Simulation summary

formula & symmetry & functional & result \\
\hline
hexagonal Ba1 Ca2 Zn6 & No. 191 & r2SCAN & average Bader charge of Ba 1.12 e; average Bader charge of Ca 1.40 e; average Bader charge of Zn -0.65 e \\
hexagonal Ba1 In2 Mg3 & No. 194 & r2SCAN & average Bader charge of Ba 1.19 e; average Bader charge of Mg 1.22 e; average Bader charge of In -2.42 e \\
Mg3Ir2Cu & Cmmm & r2SCAN & Mg–Ir nearest-neighbor distance 2.62 Å; Mg–Cu nearest-neighbor distance 2.68 Å \\
MgMn3Ru3As4 & P-6m2 & r2SCAN & total magnetic moment per atom 0.9 μB per atom \\